Q: What does r²SCAN+SOC give for the (110) surface of La2Rh2Ga (Cmce) (10.1 Å film) (remark: doubtful: it includes the strain energy of another functional's geometry)?
A: The surface energy σ is 1.13 J/m^2.

Q: What does r2SCAN give for a Mn atom occupying a vanadium lattice site ($\mathrm{Mn_{V}}$) in Nb$_{2}$VAu$_{2}$ intermetallic (I4/mmm) (substitution level 1/5)?
A: The energy of substitution is 0.72 eV.

Q: What does vdW-DF3-opt2 give for a Ca atom occupying a Mg lattice site (CaMg) in Mg$_{2}$NiCu$_{3}$ intermetallic (R$\bar{3}$m) (substitution level 1/8)?
A: The density of states N(E) averaged over approximately E$_{F}$ ± 0.4 eV is 0.392 states/eV per atom.

Q: What does r2SCAN give for the (001) surface of VAu$_{8}$ intermetallic (I4/mmm) (8.0 Å thick film) (remark: not the ground state)?
A: The E$_{vac}$ − E$_{F}$ is 4.76 eV.